First-principles data

formula & symmetry & system & method & result \\
\hline
PbSnSbF & No. 38 & - & DFT (PBEsol) & density of states within about 0.2 eV of the Fermi level 0.417 states/eV per atom; mean Fermi velocity 6.128 10⁵ m/s \\
AgCuCoF$_{6}$ & No. 102 & - & PBE+U & net moment 0.6 μB/atom \\
CaC2-type calcium peroxide & - & - & PBE+D3(BJ) & volume 12 Å³/atom \\
MgCdZnS3 & P3m1 & - & DFT (r2SCAN) & volume 22 Å³/atom \\
Sn$_{2}$Pb$_{4}$Se$_{3}$Te$_{3}$ & No. 8 & - & MACE-MPA-0 (machine-learned potential) & bulk modulus 29 GPa \\
InSrH$_{3}$ & No. 221 & lattice fixed to that of LiSrH$_{3}$ & rVV10 & density of states within about 0.2 eV of the Fermi level 0.447 states/eV per atom \\
WTeS & - & sheet & DFT (PBE) & calculated smallest direct gap 1.432 eV \\
MgCdZrGeO$_{6}$ & No. 146 & - & DFT (PBEsol) & mean electron mass 0.36 m_e \\
Ce$_{2}$CdSnO$_{6}$ & No. 146 & - & DFT (r2SCAN) & volume 15 Å³/atom \\
ordered GaSe$_{0.5}$S$_{0.5}$ & No. 160 & - & r2SCAN+D3(BJ) & energy of formation -0.7 eV/atom \\
wurtzite magnesium telluride & - & - & DFT (r2SCAN) & energy relative to the zinc blende structure -1.00 meV/atom \\
W2Mn3Si & P63/mmc & -3.6% uniaxial strain along [0001] & SCAN & density of states within about 0.4 eV of the Fermi level 0.721 states/eV per atom; spin polarisation near the Fermi level 37.13 %; largest spin moment on one atom 1.657 μB \\
Cd$_{2}$In$_{3}$GaO$_{8}$ & No. 166 & - & DFT (PBE) & lattice constant a 6.525 Å; lattice constant c 15.64 Å; density 6.625 g/cm³; mean distance to the nearest neighbour 2.124 Å; shortest distance from O to its first shell of neighbours 2.069 Å; longest distance from O to its first shell of neighbours 2.230 Å \\
Cd$_{2}$GeSiO$_{6}$ & No. 146 & uniaxial strain ε = +0.8% along [0001] & DFT (r2SCAN) & mean transverse strain -0.162 % \\
In4Se3S & P3m1 & +0.5% uniaxial strain along [1-100] & PBE+D3(BJ) & mean transverse strain -0.140 % \\
MnPTe$_{3}$ & No. 12 & - & DFT (LDA) & net moment 0.0 μB/atom \\